Simulation summary

CaPbSe2 in R-3m; DFT-LDA; bulk modulus K 58 GPa
Hf2ZrNb2N5 in R-3m; MACE-MPA-0 (machine-learned potential); bulk modulus K 283 GPa